A Zn atom (with a share of the trapped electrons; neighbours O at 2.08, 2.08, 2.08 and 2.30 Å; nearest metal Zn at 2.53 Å; 1.79 Å from the defect) at an O vacancy holding one H (charge -1; as H on metal; the missing O was bonded to 3 In and 1 Zn; nearest metals Zn at 1.5 Å, Zn at 1.7 Å, Zn at 1.8 Å, Zn at 2.4 Å and Zn at 3.2 Å) in non-crystalline InGaZnO₄ was studied in r²SCAN (remark: not checked against measurements; a learned potential made the glass; metals trap two of the electrons, and in HSE06 such forms are almost never as stable as charge +1; includes a lasting rearrangement of the glass; without the cell's charged background, about 0.2 eV higher per unit of positive charge; with the core hole its sign may differ), where its initial-state ΔBE(Zn 1s) vs. the Zn mean in the defect-free film equals 0.64 eV and its initial-state ΔBE(Zn 1s) vs. the same atom without the defect equals 0.62 eV. A Zn atom (neighbours O at 1.89, 1.97, 2.00 and 2.01 Å; nearest metal In at 2.94 Å) in non-crystalline In–Ga–Zn oxide with [In]:[Ga]:[Zn] = 1:3:2 (defect-free, quenched sample 1) was studied in r²SCAN (remark: not checked against measurements; a learned potential made the glass), where its initial-state ΔBE(Zn 1s) vs. the Zn mean in the defect-free film equals -0.17 eV.